With r²SCAN, we obtain for Ag substituting for Cu in Hf6PdCu (C2/m) (1 in 4) a substitution energy of 0.26 eV.